Calculated properties

hydroxylated α-Al$_2$O$_3$ (0001) facet with bridge-bonded OH at a surface concentration of 15.3/nm², adsorbed product of the step O-H* + O-SiH3* → (O)2SiH2* + H2 (earlier: SiH3(NiPr2) binds at O-H and loses NiPr2 as HNiPr2), coverage 0.73 × 10¹⁴ cm⁻²
functional: r2SCAN on r2SCAN+rVV10 geometries
remark: the product may have lower forms
adsorption-induced vacuum level shift ΔE$_{vac}$ (relative to the surface without adsorbate): 0.35 eV

F- and NH-terminated amorphous Si$_3$N$_4$ (4.3 and 4.3 per nm², respectively), adsorbed atomic O, coverage 0.86 × 10¹⁴ cm⁻²
functional: r2SCAN on r2SCAN+rVV10 geometries
remark: one small patch, and a learned potential made the glass; the surface is metastable, as it has a lower form; a bond of the surface opens
adsorption-induced vacuum level shift ΔE$_{vac}$ (relative to the surface without adsorbate): 0.19 eV

α-cristobalite SiO$_2$(101) with 4.9 Q³ silanols/nm², adsorbed product of the step O-H* + YCp3 → O-Y(C5H5)2* + CpH, coverage 0.61 × 10¹⁴ cm⁻²
functional: r2SCAN on r2SCAN+rVV10 geometries
remark: the product may have lower forms
adsorption-induced vacuum level shift ΔE$_{vac}$ (relative to the surface without adsorbate): -0.03 eV

(2×2) adatom and rest-atom reconstruction of bare Si(111), reacted AlMe2Cl (split into CH3AlCl (on Si) and CH3 (on Si)), coverage 0.65 × 10¹⁴ cm⁻²
functional: r2SCAN on r2SCAN+rVV10 geometries
remark: the real surface's full reconstruction is left out; other products may be lower
adsorption-induced vacuum level shift ΔE$_{vac}$ (relative to the surface without adsorbate): -0.42 eV

hydroxylated (001) surface of monoclinic HfO$_2$ with 7.6 bridging OH groups per nm², intact adsorbed HNMe2, coverage 0.95 × 10¹⁴ cm⁻²
functional: r2SCAN on r2SCAN+rVV10 geometries
adsorption-induced vacuum level shift ΔE$_{vac}$ (relative to the surface without adsorbate): -0.72 eV